First-principles data

TiNb2O3 in P4/mmm was studied in r2SCAN+U, where its crystallographic density D_x equals 6.45 g/cc, its decomposition energy ΔE_d (compound minus competing phases) equals 60 meV/atom and its DOS at E_F equals 0.20 per eV per atom.

Sn3I4Cl2 in Pnma was studied in rev-vdW-DF2, where its crystallographic density D_x equals 5.00 g/cc and its decomposition energy ΔE_d (compound minus competing phases) equals 24 meV/atom.